We ran vdW-DF on the Hf(Lu) defect in orthorhombic intermetallic LuPtAl [Pnma, #62] (1/8 substitution) (remark: doubtful: it includes the strain energy of another functional's geometry) and found that its substitutional energy is 0.69 eV.
When cubic intermetallic VMnCo₂ [Fm3̄m, #225] is calculated with PBEsol, the magnetic moment per atom is 1.42 Bohr magnetons per atom.
When orthorhombic Hf₃ZrO₂ (hafnium zirconium oxide) [Imma, #74] is calculated with PBEsol (remark: doubtful: the cell and its end members may not have kept one structure), the energy relative to the composition-weighted average of Zr₂O and Hf₂O in their P42/mnm forms is 0.597 meV per atom.
We ran HSE06+D3(BJ) on a sheet of BaRh2F12 [P-1] (1 layer) and found that its magnetic moment per atom is 0.27 Bohr magnetons per atom.
When cubic intermetallic V₆PtGa [Pm3̄, #200] is calculated with r2SCAN+D3(BJ)-ATM, the electronic density of states near the Fermi level (within about 0.4 eV) is 1.117 states/eV per atom.
We ran HSE06 on half-Heusler VRuSb (110) [F4̄3m, #216] (t_film = 8.4 Å) and found that its IP is 4.69 eV.
When H substituting for O in SrIn2O4 [Fd-3m] (1 in 16) is calculated with r2SCAN+D3(BJ)-ATM, the substitutional energy is 4.92 eV.
We ran LDA on the neutral Vac(Se) defect (site 3 of 3) in trigonal Ga₂TeSe [P3m1, #156] (pure-element reservoirs, 36-atom supercell) (remark: doubtful: it includes the strain energy of another functional's geometry) and found that its defect formation enthalpy ΔHf is 3.33 eV.
When the neutral Vac(Ru) defect in tetragonal Ru₂NiB₂ (ruthenium nickel boride) [P4/mbm, #127] (pure-element reservoirs, 40-atom supercell) is calculated with SG4 (remark: doubtful: it includes the strain energy of another functional's geometry), the defect formation enthalpy ΔHf is 1.96 eV.
When the B(O) defect in cubic CaRh₃O₄ (calcium rhodium oxide) [Pm3̄n, #223] (1/16 substitution) is calculated with PBEsol, the substitutional energy is 3.36 eV.
When a neutral Se-on-Sn antisite (next to 5 S and 1 Se) in a sheet of Sn3S4Se2 (27-atom cell) is calculated with HSE06@PBE, the IP is 6.64 eV.
When cubic Sc₃ZrO (scandium zirconium oxide) [Pm3̄m, #221] is calculated with mBEEF, the electronic density of states near the Fermi level (within about 0.4 eV) is 1.273 states/eV per atom.